tetragonal Ga1 N1 Ti3 (P4/mbm) / r2SCAN / interband ε2 (3 eV): 13 / interband ε2 (5 eV): 8.0
monoclinic Hg1 K2 S4 Sn1 (C2), tin-119 Mössbauer spectra / r2SCAN+rVV10 / isomer shift against CaSnO3 or SnO2 (Sn): 1.33 mm/s / quadrupole splitting (Sn): 0.92 mm/s / field gradient Vzz (Sn): -11.0 ×10²¹ V/m² / field gradient's asymmetry (Sn): 0.25
monoclinic As3 P1 Se2 Y6 (C2/m) / r2SCAN / electrons per atom (filled shells, Y 4d): 2.0 / electrons per atom (filled shells, As 4s): 1.5 / band centre from the Fermi level (filled shells, As 4s): -11.29 eV / electrons per atom (filled shells, As 4p): 4.0 / band centre from the Fermi level (filled shells, As 4p): -3.15 eV / electrons per atom (filled shells, P 3p): 4.0
monoclinic zinc phosphorus trisulfide (C2/m) / r2SCAN+rVV10 / electron mass (at 3° from a): 0.26 m_e / electron mass (along b): 0.27 m_e / electron mass (at 3° from the normal to the ab plane): 0.86 m_e
YAg6Al6 (Immm) / r2SCAN / mean Bader basin volume (Y): 16.1 Å³ / mean Bader basin volume (Ag): 22.2 Å³ / mean Bader basin volume (Al): 12.7 Å³
La2Cu15Zn2 (R-3m) / r2SCAN / field gradient Vzz (La): 4.88 ×10²¹ V/m² / field gradient's asymmetry (La): 0.00 / quadrupole coupling size (La): 24.3 MHz / highest NQR line (La): 5.21 MHz / field gradient Vzz (Zn): 1.82 ×10²¹ V/m² / field gradient's asymmetry (Zn): 0.00
hexagonal Co1 Nb1 Zn1 (P-62m) / r2SCAN / mean Bader basin volume (Nb): 14.3 Å³ / mean Bader basin volume (Co): 14.2 Å³ / mean Bader basin volume (Zn): 13.2 Å³
tetragonal Mn1 Ni3 Pt12 (P4/mmm) / r2SCAN / states at the Fermi level per eV per atom of its element (Mn 3d): 0.25 / states at the Fermi level per eV per atom of its element (Ni 3d): 1.91 / states at the Fermi level per eV per atom of its element (Pt 5d): 1.01